Calculated properties

1. ZrNbAl$_4$ (F$\bar{4}$3m, No. 216), +0.5% (001) biaxial strain: r2SCAN (remark: without LO-TO splitting) highest phonon wavenumber at q = 0 (without LO–TO splitting) 518 1/cm
2. HfTaCu (P4/mmm): PET-OMat-S (machine-learned potential) lowest zone-centre optic mode frequency (negative when imaginary) 65.35 1/cm
3. CuScSe$_2$ (P3m1, No. 156): HSE06 (remark: without LO-TO splitting) highest phonon wavenumber at q = 0 (without LO–TO splitting) 344 1/cm
4. 1T-NbSe$_2$: PBEsol+DMFT largest long-lived d-shell local moment in the paramagnetic state 0.179 Bohr magnetons, largest instantaneous d-shell magnetic moment 1.714 Bohr magnetons, effective mass enhancement 1.139
5. Na$_2$PtSe$_2$ (Cmc2$_1$, No. 36), uniaxial strain ε = +2.4% along [010]: HSE06 calculated band gap E$_g$ 1.9 eV
6. alpha-V$_2$O$_5$, under biaxial strain of +3% in the (100) plane, other dimensions fixed: HSE06+BSE binding energy of the lowest zero-momentum exciton 1.392 eV, optical gap (lowest bright exciton) 2.880 eV
7. K2AlInO4 (P2/m): r2SCAN formation energy -2.1 eV atom⁻¹
8. Cs$_2$Pd$_2$PtSe$_4$ (Fmmm, No. 69), -0.75% (010) biaxial strain: PBEsol (remark: doubtful) average electronic part of the relative permittivity 7.335, long-wavelength refractive index n$_∞$ averaged over polarisation directions 2.708
9. GaVO$_4$ (Cmcm, No. 63): r2SCAN average electronic part of the relative permittivity 4.141, long-wavelength refractive index n$_∞$ averaged over polarisation directions 2.035
10. Hf$_4$NiAl (I422, No. 97): AM05 average DOS within approximately ±0.2 eV of the Fermi level 1.127 states/eV per atom
11. RbKAg2Se2 (P4mm): r2SCAN formation energy -0.8 eV atom⁻¹
12. Ga$_2$Se$_5$ (I4/m, No. 87): AM05 volume per atom 25 Å³ per atom